Computed values

[DFT-LDA] Fe2Co5Ni intermetallic (space group I4/mmm): magnetic moment = 1.54 μB/atom
[rMS-RPBEl] PtPd3Fe4 intermetallic (space group I4/mmm), magnetic moments reversed on every other (001) plane: magnetic moment = 0.00 μB/atom
[DFT (PBEsol)] Pt3Ni intermetallic (space group P4/mmm), ε_[001] = +1.6%, uniaxial: magnetic moment = 0.40 μB/atom
[DFT (PBEsol)] Hf5Mn4Cu intermetallic (space group P4/mmm): magnetic moment = 0.19 μB/atom